DFT results

r²SCAN predicts that an O atom (bonded to 1 In, 1 Ga and 1 Zn; to 1 In, 1 Ga and 2 Zn without the defect; 3.25 Å from the defect) at interstitial H (charge -1; as a hydroxyl; nearest metals Ga at 2.4 Å, Zn at 2.6 Å, In at 2.8 Å, In at 2.9 Å and Ga at 3.2 Å) in amorphous In-Ga-Zn oxide (In:Ga:Zn = 1:4:1) (remark: not checked against measurements; a learned potential made the glass; metals trap two of the electrons, and in HSE06 such forms are almost never as stable as charge +1; without the cell's charged background, about 0.2 eV higher per unit of positive charge; with the core hole its sign may differ) has an initial-state O 1s core-level shift (CLS) from the mean O binding energy in the defect-free film of -0.29 eV and an O 1s binding energy shift in the initial-state approximation, relative to the same atom without the defect of -0.15 eV.
HSE06 predicts that a •Si≡Si_3 centre near the interface of Si(001)/SiO2/Hf0.5Zr0.5O2 (0.6 Å into the Si from interface 1, the upper (001) face of Si against SiO2) (remark: one site in one model; this method missed its lab check) has a 29Si isotropic hyperfine interaction at the main spin-bearing atom, charge state 0 of -263.7 MHz.
LAK with a full core hole on r2SCAN geometries gives an O atom (neighbours Ga at 1.89 Å (which has 4 O), Zn at 1.98 Å (4 O), Zn at 2.07 Å (4 O), In at 2.24 Å (5 O); 3.23 Å from the defect) at an O vacancy (charge +2; the missing O was bonded to 1 In, 1 Ga and 1 Zn; nearest metals Zn at 2.0 Å, Ga at 2.3 Å, In at 2.5 Å, Ga at 3.1 Å and Ga at 3.3 Å) in non-crystalline InGaZnO4 (1 eV broadening, energy scale calibrated to ZnO's measured peak) (remark: not checked against measurements; a learned potential made the glass) an O K-edge XANES peak height (absolute cross section, peak 1 of 2) of 1.23 Mb and an O K-edge XAS peak cross-section (peak 2 of 2) of 0.43 Mb.
r2SCAN on r2SCAN+rVV10 geometries predicts that the reaction Si-CH3 + H2S → Si-SH + CH4 of one molecule with one Si-CH3 bond in hydrogenated amorphous SiCN with 39 atomic percent hydrogen (simulated as Si36N22C28H54) (at one 1.87 Å bond picked for a low product, with the attacked Si bonded to 2 N and 2 C, and the leaving C to 3 H and 1 Si at angles of 109°, 110° and 114° to the bond) (remark: barely checked against measurements; the glass is a bond-switching model; other bonds change too; probably about 0.2 eV too low, to judge by coupled cluster on molecules) has a TS energy (relative to the isolated molecule and bare glass) of 2.09 eV and an E_TS − E(lowest state of the molecule beside the bond) of 2.01 eV.
r²SCAN predicts that O in an interstitial position in TaN [P-62m, No. 189] (under 1 bar of O2, if no compound forms) (remark: not checked against measurements; beyond the dilute limit, so only a formal value) has a log10 of the oxygen solubility (atoms per host atom) at 100 °C of 25.9, a log10 of the oxygen solubility (atoms per host atom) at 400 °C of 12.0 and a log10 of the oxygen solubility (atoms per host atom) at 800 °C of 5.5.
r2SCAN-D4//ωB97X-D3(BJ) predicts that the gas-phase dissociation SiH2(iPr) → SiH(iPr) + H (remark: not checked against measurements) has a D_0 of 3.06 eV.
GGA-PBEsol gives the band of the O-H stretch of hydrogen-bonded OH bonded to two Hf (one mode per cell) at the reacting site after the step O-H* + HfBr4 → O-HfBr3* + HBr on hydroxylated monoclinic HfO2(-111) with terminal and bridging OH densities of 2.3 and 2.3 nm⁻² respectively (1.3 nm² cell) (remark: such values missed their lab check in r2SCAN+rVV10; the product may have lower forms) a band position (harmonic approximation) of 2543 cm-1.
RPBE//rev-vdW-DF2 gives the reaction Mo(N(CH3)2)4* → Mo(N(CH3)2)3* + N(CH3)2* on Mo(110) (remark: the top lies below the separated reactants or products) an E_a from the adsorbed reactant of -0.04 eV and a saddle-point energy with respect to the gaseous reactant of -0.52 eV.
PBE0-D3(BJ) gives the gas-phase reaction SnH2(NH3) → SnH2 + NH3 (remark: not checked against measurements) a BDE_298 of 86.3 kJ/mol and a ΔrS(298 K, 1 bar) of 124 J/(mol K).
DLPNO-CCSD(T)/CBS//B3LYP-D4 plus ωB97M-V/SMD solvation gives the process CH3C(O)OOH + SiH(OH)2(SiH3) → CH3COOH + Si(OH)3(SiH3) in the aqueous phase (undissociated molecules at 1 mol/L in pure water, no explicit solvent) (remark: checked against only a few measurements) a ΔG_rxn at 25 °C of -460.6 kJ/mol.
HSE06 predicts that As on Si's site next to Ge on Si's site in α-quartz SiO2 [P3221] (charge 0, spin 1/2, about C1 symmetry, nucleus: Si with 4 O at 1.61 to 1.62 Å, 3.18 Å from the atom with the most spin) (remark: this charge is never the stable one; the isotropic part lacks core polarization) has an isotropic hyperfine interaction with the ²⁹Si nucleus of -20.3 MHz and an axial spin-dipolar term b of the ²⁹Si A-tensor (A∥ = a_iso + 2b) of -1.38 MHz.
PBEsol ΔSCF on r2SCAN+rVV10 geometries gives an F atom (bonded to N; one of 3 alike) of intact adsorbed NF3 on pristine C54 TiSi2(001) (coverage 0.64 per nm²) (remark: its lab check passed, but had no case like this; the thin slab distorts; the surface is metastable, as it has a lower form; at best metastable, as a reacted form is lower) a F 1s core-level binding energy (CLBE, Fermi-level reference, aligned to one measured peak) of 686.68 eV.
B2GP-PLYP-D3(BJ)//ωB97X-D3(BJ) predicts that the gas-phase dissociative electron attachment e⁻ + (CF3)2C=CH2 → CF3CCH2⁻ + CF3 (parent molecule: hexafluoroisobutene) (remark: not checked against measurements) has a 0 K thermochemical threshold energy of 2.59 eV.
RPBE predicts that TiN [Fm-3m, No. 225] (in biaxial tension in (100), equal strains in the plane, free along its normal) (remark: past the first instability in r2SCAN) has an average biaxial true stress at 18% equibiaxial strain of 34.0 GPa and an average biaxial true stress at 20% equibiaxial strain of 33.1 GPa.
CCSD(T)//ωB97X-D3(BJ) predicts that e + MoF3Cl → F + MoF2Cl+ + 2e (dissociative ionization, gas phase) (remark: not checked against measurements) has a 0 K thermochemical threshold energy of 13.77 eV.
DD-r2SCAN gives a vacancy of Al in α-Al2O3 [R-3c] (net spin 2 μB at charge +1 and 3 μB at charge 0, in a metastable form at charge +1) (remark: may be a broken-symmetry spin state; the spin is unsure) a (+/0) level relative to the valence band maximum of 2.03 eV and a (+/0) level's depth below the conduction band minimum of 8.12 eV.